Simulation summary

1. ZnCsP [P6₃/mmc]: r²SCAN+rVV10 ΔE_f -0.55 eV atom⁻¹
2. Al₅Ba₃ [P6₃/mmc]: r²SCAN mass density 3.87 g/cm^3, signed distance to the hull of all other phases (positive above) 4 meV/atom, cohesive energy per atom 3.30 eV atom⁻¹, D(E_F) 0.42 per eV per atom
3. YTlI₄ [C2/c]: r²SCAN mass density 4.75 g/cm^3, signed distance to the hull of all other phases (positive above) 12 meV/atom, cohesive energy per atom 3.21 eV atom⁻¹
4. Hf₂LuKO₆ [Pmc2₁]: GGA-PBE ΔE_f -3.19 eV atom⁻¹
5. SrAs₂O₆ [P3̄1m]: r²SCAN G-modulus 66 GPa, Young's modulus E 168 GPa
6. TlCsO₂ [R3̄m]: HSE06+D3 magnetic moment 0.00 μ_B/atom
7. Be₂Pt₆GdCs [P6/mmm]: r²SCAN magnetic moment 0.71 μ_B/atom
8. Nb₃Na₂B₁₂ [C2/m]: GGA-PBE G-modulus 126 GPa, Young's modulus E 298 GPa